First-principles data

compound & case & functional & remark & result \\
\hline
underdense amorphous InGaZnO$_4$ of density 5.24 g/cm³ & O atom (neighbours Zn at 1.84 Å (which has 4 O), In at 2.09 Å (5 O), In at 2.14 Å (5 O); 2.79 Å from the defect) at an O vacancy (charge +2; the missing O was bonded to 1 Ga and 3 Zn; nearest metals Zn at 1.8 Å, Ga at 2.0 Å, Zn at 2.8 Å, Zn at 2.8 Å and In at 3.5 Å), broadening width 1 eV, energies corrected to reproduce the experimental peak in ZnO & LAK with a full core hole on r2SCAN geometries & not checked against measurements; a learned potential made the glass; includes a lasting rearrangement of the glass & absolute height of the 1st of 3 peaks in the oxygen K-edge absorption spectrum 1.04 Mb; O K-edge XAS peak cross-section (peak 2 of 3) 0.59 Mb; peak absorption cross section σ$_{peak}$ at the oxygen K edge (3rd peak out of 3) 0.55 Mb \\
unmodified ($\bar{1}$11) face of monoclinic-phase HfO$_2$ & etch step *Hf + *OH + HF(g) → *Hf-F + H2O(g) (HF turning OH into H2O; once the site has reacted with 1 HF), 1.31 nm² surface cell & r2SCAN+rVV10 & - & ΔZPE of adsorption before reaction 0.08 eV; difference in zero-point vibrational energy between the separated products and the separated reactants -0.01 eV \\
OH-terminated α-cristobalite SiO$_2$(101), 4.9 single SiOH/nm² & reaction Hf-O-H* + LaCp3 → Hf-O-La(C5H5)2* + CpH (next cycle's ligand exchange; following O-H* + HfCl4 → O-HfCl3* + HCl and then O-HfCl3* + H2O → O-HfCl2(OH)* + HCl and then O-HfCl2(OH)* + H2O → O-HfCl(OH)2* + HCl and then O-HfCl(OH)2* + H2O → O-Hf(OH)3* + HCl; the grafted Hf is bonded to one O and one OH of the surface), 1.63 nm² surface cell & r2SCAN+rVV10 & - & zero-point vibrational contribution to the activation energy out of the adsorbed precursor state -0.12 eV; zero-point vibrational contribution to the energy of the activated complex, relative to the separated reactants -0.08 eV; zero-point correction to E$_{ads}$ before reaction 0.04 eV; zero-point vibrational contribution to the energy of reaction, from isolated reactants to isolated products 0.00 eV \\
otherwise H-passivated Si(001) 2×1 strained −1.5% in plane & reaction Cl* + H* → HCl(g) (recombinative desorption) at neighbouring atoms of two dimers in one row (Si-Cl and Si-H), 2.29 nm² surface cell & HSE06-D3(BJ)//r2SCAN+rVV10 & not checked against measurements & reaction energy to the separated products 3.18 eV \\
elementary step BH$_3$* → BH$_2$* + H* on Cl-covered Mo(110) with 5.3 preadsorbed Cl atoms per nm² & surface cell area 1.12 nm² & harmonic transition-state theory on optB88-vdW//rev-vdW-DF2 & the same calculation in rev-vdW-DF2 missed its lab check on clean surfaces' barriers & log10 k$_{fwd}$ (s⁻¹) at 200 °C 10.8; log10 k$_{fwd}$ (s⁻¹) at 300 °C 11.3; log10 k$_{fwd}$ (s⁻¹) at 400 °C 11.7 \\
Mn solute at the fcc Rh Σ5 (001) twist boundary & Rh-site substitution, solute areal density 1.38 nm⁻² & r2SCAN meta-GGA & - & nearest-neighbour Mn–Rh spacing (minimum) 2.74 Å; Bader partial charge on the Mn solute 0.92 e; expansion normal to the boundary relative to the clean boundary 0.01 Å; manganese solute magnetic moment 3.96 μ_B \\
Al_6 cluster on Ru(0001) with a 1/4 ML (2×2) O overlayer in hcp hollow sites & lowest-energy flat-lying configuration & r2SCAN+rVV10 & the slab's magnetism may be an artefact & shortest Al-Al distance in the cluster 2.63 Å; nearest-neighbour distance to surface O 1.81 Å; cluster net charge from Bader analysis 6.34 e; Σm_Hirshfeld over the cluster atoms (spin only) 0.0 μ_B; adhesion energy relative to the free cluster frozen in its supported geometry (positive = bound) 14.97 eV \\